Computed values

formula	case	method	remark	spin population on Ru
[RuO(HO2)2(O2)(H2O)] in water	trigonal bipyramidal, triplet, ligand bound by 3 O, protonated at O ×2; ligand, in any protonation state: peroxide	ωB97M-V/SMD//B3LYP-D4 with no outer waters	a ligand is largely a radical, so the oxidation state is only formal	0.51